Calculated properties

CCC adsorbed on the Al-terminated RuAl(100) surface / rev-vdW-DF2 / d_min(C–Al), adsorbate C to surface Al: 1.96 Å / maximum C-C bond length within the adsorbate: 1.36 Å
CH3 adsorbed on NiAl(110) exposing both Al and Ni atoms / rev-vdW-DF2 / d_min(C–Al), adsorbate C to surface Al: 2.17 Å / d_min(C–Ni), adsorbate C to surface Ni: 2.27 Å / C-H bond length of the adsorbed species: 1.11 Å
CH2CCHC adsorbed on Al-terminated θ-CuAl2(001) / rev-vdW-DF2 (remark: the surface itself rearranges) / d_min(C–Al), adsorbate C to surface Al: 1.98 Å / d_min(C–Cu), adsorbate C to surface Cu: 2.04 Å / maximum C-C bond length within the adsorbate: 1.49 Å / C-H bond length of the adsorbed species: 1.10 Å